DFT results

gas-phase ion-pair formation e⁻ + InH2(NEt2) → InH(NEt2)⁺ + H⁻ + e⁻
functional: ωB97M-V//ωB97X-D3(BJ)
remark: not checked against measurements
thermochemical reaction threshold ΔE(0 K): 8.28 eV